{"compound": "luzonite-type InGa3N4", "method": "GGA-PBEsol", "volume [Å³/atom]": 12.3}
{"compound": "Ti3Pd2Zn", "space_group": "P4mm", "method": "r²SCAN", "density of states within about 0.2 eV of the Fermi level [states/eV per atom]": 0.658, "spin polarisation near the Fermi level [%]": 4.50, "largest spin moment on one atom [μB]": 0.759, "Drude plasma energy (mean over directions) [eV]": 3.420, "Drude plasma energy (in the basal plane) [eV]": 3.699, "Drude plasma energy (along c) [eV]": 2.779}